Simulation summary

| formula | symmetry | method | result |
|---|---|---|---|
| Pd5Mg | C2/m | DFT-r2SCAN | volume 15.1 Å³ per atom |
| Mo2La5O12 | P1 | r2SCAN+U | elastic constant (C44) 55.9 GPa; elastic constant (C55) 46.0 GPa; elastic constant (C66) 52.0 GPa; elastic constant (C14) -6.4 GPa; elastic constant (C15) 1.7 GPa; elastic constant (C16) -0.9 GPa |